{"compound": "decomposition of surface-bound TaCl₅ to surface-bound TaCl₄ and Cl on Si-terminated TaSi₂(10-12) bearing an Cl precoverage of 7.9 per nm²", "system": "slab cell with a surface area of 1.53 nm²", "method": "rev-vdW-DF2", "remark": "the layer has a lower arrangement that the search missed; the saddle has no imaginary mode on a rigid slab; the surface itself rearranges; counts from the reactant's rearranged layer; the top may be too high, as its layer is in a higher form than the reactant's; may include a further rebuilding of the surface", "d_TS(Ta-Cl), breaking bond [Å]": 3.37, "net Bader charge on the adsorbate in the activated complex [e]": -0.43, "zero-point energy correction to the forward activation energy [eV]": -0.01}